Simulation summary

W in Im-3m, free-standing 1.04 nm diameter [110] nanowire, 24 atoms per repeat | r2SCAN (remark: magnetic here, unlike the bulk, perhaps spuriously; another spin state competes; another spin state is nearly tied, and may conduct very differently) | DOS at E_F: 0.589 states/(eV atom)